Simulation summary

At the r²SCAN ΔSCF on r²SCAN+rVV10 geometries level, an N atom (in a molecule with no bond to the surface; bonded to 2 C and Si; one of 2 alike) of intact adsorbed SiMe2(NMe2)2 on Ru(0001) with 1 ML of H in fcc sites (surface coverage 0.99 nm⁻²) (remark: not checked against measurements; at best metastable, as a reacted form is lower) shows an initial-state part of the N 1s shift (relative to N bonded to 2 C and Si in gaseous SiMe2(NMe2)2, after adding the adsorbate-free surface's work function) of 1.21 eV.
At the r²SCAN ΔSCF on r²SCAN+rVV10 geometries level, an N atom (in C12H35HfN4; bonded to H, 2 C and Hf; donating an H bond to O; one of 3 alike) of reacted Hf(NEtMe)4 (turned into C12H35HfN4 (with H3 from the slab, on O)) on TiN(111), with a full layer of O in the places of the next N, and H on one O in three (coverage 0.62 per nm²) (remark: its lab check passed, but had no case like this; an idealized termination; other products may be lower) shows an initial-state part of the N 1s shift (relative to the substrate's own line) of 1.89 eV.
At the PBEsol ΔSCF on HSE06 geometries level, an N atom (bonded to 1 Al at 1.89 Å and 3 Ga at 1.95 to 1.96 Å; 3.3 Å from the defect's centre; 4.1 Å into the Al0.25Ga0.75N from the interface at the N face (000-1) of GaN) at an N vacancy (charge 0; spin moment 1 μB; 4.1 Å into the Al0.25Ga0.75N from the interface at the N face (000-1) of GaN) in a stack of commensurately strained Al0.25Ga0.75N on (0001) GaN (remark: atoms' shifts narrowly missed their lab check; one small model of the interface; the alloy is an ordered stand-in) shows an initial-state part of the N 1s shift (relative to the same atom without the defect) of 0.00 eV and a final-state (screening) part of the N 1s shift (relative to the same atom without the defect) of -0.17 eV.
At the r²SCAN ΔSCF on r²SCAN+rVV10 geometries level, an N atom (bonded to 2 C and Hf) of intact adsorbed Hf(NMe2)4 on bare (0001)-oriented slab of hexagonal La2O3 (surface coverage 0.83 nm⁻²) (remark: not checked against measurements) shows an initial-state part of the N 1s shift (relative to N bonded to 2 C and Hf in gaseous Hf(NMe2)4) of -0.31 eV.